## clean (100)-oriented TiN surface, reaction MoO2(acac)2 → MoO2(acac)* + acac* (MoO2(acac)2 = bis(acetylacetonato)dioxomolybdenum), 10 Pa gas pressure, 1.78 nm² cell
transition-state theory on r2SCAN+rVV10 results
remark: this method missed its lab check on sticking probabilities; a higher saddle may lie on the way; crowded by its periodic images; the adsorbed molecule has a nearly broken bond; the saddle may be that of another motion
log10 of the attempt frequency for reaction from the adsorbed state in s⁻¹ at 250 °C: 13.6
log10 of the first-order rate constant for reaction of the adsorbed species, in s⁻¹, at 250 °C: 4.4

## dried a-SiO<sub>2</sub> with strained, exposed Si sites and 1.4 free OH/nm², reaction O-H* + HfCl4 → O-HfCl3* + HCl, 10 Pa gas pressure, 1.45 nm² cell
transition-state theory on r2SCAN+rVV10 results
remark: this method missed its lab check on sticking probabilities; a lower path may exist; one patch of a glass that a learned potential made; the slab has a lower form; with estimated vibrations
log10 of the attempt frequency for reaction from the adsorbed state in s⁻¹ at 250 °C: 12.9
log10 of the first-order rate constant for reaction of the adsorbed species, in s⁻¹, at 250 °C: 4.8

## Cu(111) (clean surface), reaction Ru(tmm)(CO)3 → Ru(tmm)(CO)2* + CO* (Ru(tmm)(CO)3 = tricarbonyl(trimethylenemethane)ruthenium) at a full inhibitor layer of hexanethiol (bound by HexSH → C6H13S* + ½ H2; 6.1 per nm²), less one molecule per cell,, 10 Pa gas pressure, 1.48 nm² cell
transition-state theory on r2SCAN+rVV10 results
remark: not checked against measurements; an unconfirmed saddle; the inhibitors move aside, over an unknown barrier; with estimated vibrations
log10 of the attempt frequency for reaction from the adsorbed state in s⁻¹ at 250 °C: 12.6
log10 of the first-order rate constant for reaction of the adsorbed species, in s⁻¹, at 250 °C: -11.4

## amorphous RuO<sub>2</sub> film on Ru(0001) bearing 3.8 OH/nm² (model of the native oxide on Ru), reaction O-[C4H12NSi]* + Ru(EtCp)2 → O-Ru(EtCp)* + [C4H12NSi]EtCp (Ru(EtCp)2 = bis(ethylcyclopentadienyl)ruthenium) at a full inhibitor layer of bis(dimethylamino)dimethylsilane (bound by SiMe2(NMe2)2 + H* → SiC4H12N* + C2H7N; 1.9 per nm²), 10 Pa gas pressure, 1.57 nm² cell
transition-state theory on r2SCAN+rVV10 results
remark: not checked against measurements; from a constrained structure, not a true saddle; one patch of a glass that a learned potential made; with estimated vibrations
log10 of the attempt frequency for reaction from the adsorbed state in s⁻¹ at 250 °C: 13.5
log10 of the first-order rate constant for reaction of the adsorbed species, in s⁻¹, at 250 °C: -36.8